Calculated properties

| formula | symmetry | system | functional | lattice parameter a [Å] | lattice parameter b [Å] | c-axis lattice parameter [Å] | density [g/cm³] | mean nearest-neighbor separation [Å] | smallest first-neighbour distance of mercury [Å] |
|---|---|---|---|---|---|---|---|---|---|
| CdHgMg2Te4 | Cm | -1% biaxial strain in the (010) plane | PBE | 15.27 | 4.704 | 7.941 | 5.161 | 2.817 | 2.869 |